DFT results

* Ti2Nb2C3 (C2/m): PET-MAD-S 1.6 (machine-learned potential) Hill-averaged shear modulus GH 138.8 GPa, aggregate Young's modulus Y (VRH) 333.4 GPa, Poisson's ratio (Hill) 0.201, longitudinal wave speed cL in a polycrystal 7.684 km s⁻¹, S-wave velocity of the polycrystalline material 4.700 km s⁻¹, elastic Debye temperature θD 675.0 K